Simulation summary

FeCoAl2 (space group P4/mmm), Pt substituting for Co, 1 in 8 by MACE-MPA-0 (machine-learned potential) → substitution energy -0.79 eV
chalcopyrite CuGaS2 (space group I-42d), Ta substituting for Ga, 1 in 8 by PET-OMat-S (machine-learned potential) → substitution energy 1.48 eV
ScSbO4 (space group C2/c), nitrogen incorporated on the oxygen sublattice (next to 2 Sb and 1 Sc), on 1 of 16 sublattice sites by r2SCAN meta-GGA → substitution energy 4.81 eV
SnGa2MgAs4 (space group I-42m), thallium incorporated on the gallium sublattice, on 1 of 8 sublattice sites by DFT (PBEsol) → substitution energy 0.88 eV
IrNb (space group Pmma), copper incorporated on the niobium sublattice (site 2 of 2), on 1 of 12 sublattice sites by DFT-LDA (remark: doubtful: it includes the strain energy of another functional's geometry) → substitution energy 1.20 eV
AlGa5P5As (space group P1), tellurium incorporated on the phosphorus sublattice (site 5 of 5), on 1 of 10 sublattice sites by DFT (PBEsol) (remark: doubtful: it relaxed to a cell whose proportions differ from the given one's by over 8%) → substitution energy 1.27 eV
Ag, substitutional aluminum, on 1 of 27 sublattice sites by HSE06 hybrid DFT → substitution energy -0.16 eV
Cu3AsSe4 (space group I-42m), chromium incorporated on the arsenic sublattice, on 1 of 4 sublattice sites by PET-OMat-S (machine-learned potential) → substitution energy -0.58 eV
Sr2AlNbO6 (space group Fm-3m), Mo substituting for Nb, 1 in 4 by r2SCAN meta-GGA → substitution energy 3.56 eV
Ti2NiAs (space group P-1), Pb substituting for As, 1 in 8 by HSE06 hybrid DFT → substitution energy 3.25 eV
In2CdS2Se2 (space group C2), chlorine incorporated on the sulfur sublattice, on 1 of 10 sublattice sites by r2SCAN meta-GGA → substitution energy 0.64 eV
D019 SnNi3, iron incorporated on the tin sublattice, on 1 of 6 sublattice sites by DFT (PBEsol) → substitution energy 1.16 eV
15R-SiC (space group R3m), Pt substituting for Si (site 4 of 5), 1 in 35 by r²SCAN+D3(BJ)-ATM → substitution energy 5.46 eV
NiRuSc2 (space group Fm-3m), zirconium incorporated on the scandium sublattice, on 1 of 16 sublattice sites by r2SCAN meta-GGA → substitution energy -0.01 eV
RuMgBa2O6 (space group Fm-3m), osmium incorporated on the ruthenium sublattice, on 1 of 4 sublattice sites by DFT (PBEsol) (remark: not the ground state) → substitution energy -1.28 eV
ordered Sn0.125Ge0.625Si0.25 (space group Amm2), arsenic incorporated on the silicon sublattice, on 1 of 8 sublattice sites by r2SCAN meta-GGA (remark: doubtful) → substitution energy 0.30 eV
Al5W (space group P6_322), iron incorporated on the tungsten sublattice, on 1 of 6 sublattice sites by HSE06 hybrid DFT → substitution energy 2.27 eV
Ta2Nb4As3P3 (space group P1), Zr substituting for Nb (site 3 of 4), 1 in 16 by PET-OMat-S (machine-learned potential) → substitution energy -0.69 eV
MoWSTe3 (space group P3m1), phosphorus incorporated on the sulfur sublattice (next to 3 Mo), on 1 of 6 sublattice sites by SevenNet-l3i5 (machine-learned potential) (remark: doubtful: it includes the strain energy of another functional's geometry) → substitution energy 0.40 eV
CoNb3 (space group Pm-3n), iridium incorporated on the cobalt sublattice, on 1 of 8 sublattice sites by DFT (PBEsol) → substitution energy -1.38 eV
Nb3Mo3CuAl (space group R3), Pt substituting for Cu, 1 in 4 by HSE06 hybrid DFT → substitution energy -2.22 eV
Pt2FeW (space group P4/mmm), hafnium incorporated on the tungsten sublattice, on 1 of 8 sublattice sites by MACE-MPA-0 (machine-learned potential) → substitution energy -1.54 eV
InPdHf (space group P31m), lead incorporated on the indium sublattice, on 1 of 9 sublattice sites by r2SCAN meta-GGA → substitution energy 0.77 eV
GaAl3As4 (space group I-42m), Sn substituting for Al (site 1 of 2), 1 in 15 by HSE06 hybrid DFT (remark: doubtful: it includes the strain energy of another functional's geometry) → substitution energy 2.35 eV